{"compound": "α-cristobalite SiO₂(101) with 4.9 Q3 silanols (single Si-OH) per nm²", "system": "reaction O-Mn(C5H5)* + NH3 → O-Mn(NH2)* + CpH (co-reactant's ligand exchange; following O-H* + MnCp2 → O-Mn(C5H5)* + CpH; the grafted Mn is bonded to one O and one OH of the surface), 1.63 nm² simulation cell", "method": "HSE06-D3(BJ)//r2SCAN+rVV10", "remark": "r2SCAN+rVV10 missed its lab check on barriers; the reference surface isn't in its lowest form", "E_a (relative to the adsorbed state) [eV]": 1.38, "energy of the transition state above the separated reactants [eV]": 0.39, "reverse barrier height with respect to the products in their adsorbed state [eV]": 0.51, "overall kinetic barrier for reaction and desorption (largest cumulative climb between any state and a later one) [eV]": 1.49}